Computed values

rhombohedral GeTcO₃ [No. 148] / r²SCAN / net magnetization: 0.00 μB/atom